crystal  theory  remark  result
Σ73 (830)[001] symmetric tilt grain boundary in fcc Rh  DFT (PBEsol)  the same calculation in r2SCAN missed its lab check  GB energy 1.784 J m-2
Σ19 (331)[1-10] symmetric tilt grain boundary in diamond-cubic Si  DFT (PBEsol)  not checked against measurements  GB energy 0.289 J m-2
Σ3 (112)[1-10] symmetric tilt grain boundary in rock-salt HfN  DFT (PBEsol)  not checked against measurements  GB energy 2.205 J m-2
Σ75 (7-51)[11-2] symmetric tilt grain boundary in fcc Au  DFT (PBEsol)  the same calculation in r2SCAN missed its lab check; a lower structure may exist; may depend on the cell's size; the boundary is a wide layer  GB energy 0.457 J m-2
Σ21 (541)[-111] symmetric tilt grain boundary in bcc W  r2SCAN meta-GGA  this method missed its lab check  GB energy 2.556 J m-2; excess volume divided by interface area, δV 0.22 angstrom
Σ59 (7-13)[11-2] symmetric tilt grain boundary in rock-salt ZrN  r2SCAN meta-GGA  not checked against measurements  GB energy 2.276 J m-2; excess volume divided by interface area, δV 0.70 angstrom
Al (fcc) symmetric tilt GB (Σ83, plane (735), axis [11-2])  DFT (PBEsol)  the same calculation in r2SCAN missed its lab check  GB energy 0.578 J m-2
Σ13 (431)[-111] symmetric tilt grain boundary in fluorite CoSi2  r2SCAN meta-GGA  not checked against measurements  GB energy 1.261 J m-2; excess volume divided by interface area, δV 0.18 angstrom
Σ5 (001) twist grain boundary in fcc Cu  DFT (PBEsol)  the same calculation in r2SCAN missed its lab check  GB energy 0.859 J m-2
(11-26)[1-100] STGB in hcp Os  RPBE  the same calculation in r2SCAN missed its lab check  GB energy 2.203 J m-2
the asymmetric 83° grain boundary (-7 -3 2)/(1 -3 2) in θ-CuAl2  RPBE  not checked against measurements  GB energy 0.3 J m-2
asymmetric Σ9 [1-10] (11 11 -1)//(-1-11) tilt boundary in face-centered cubic iridium  r2SCAN meta-GGA  this method missed its lab check  GB energy 1.5 J m-2; excess volume divided by interface area, δV 0.32 angstrom
Σ9 (114)[1-10] symmetric tilt grain boundary in bcc Ta  r2SCAN meta-GGA  this method missed its lab check; may include another fault beside the boundary; may depend on the cell's size  GB energy 1.257 J m-2; excess volume divided by interface area, δV 0.20 angstrom
56° asymmetrical (5 -1 2)/(2 -1 -1) grain boundary of TiSi (FeB structure)  RPBE  not checked against measurements; a lower structure may exist  GB energy 1.41 J m-2
the Σ33 (441)[1-10] symmetric tilt grain boundary in CsCl-type RuAl  RPBE  not checked against measurements  GB energy 1.507 J m-2
Σ3 (22-1)/(001)[1-10] asymmetric tilt grain boundary in rock-salt TiN  r2SCAN meta-GGA  not checked against measurements  GB energy 2.3 J m-2; excess volume divided by interface area, δV 0.59 angstrom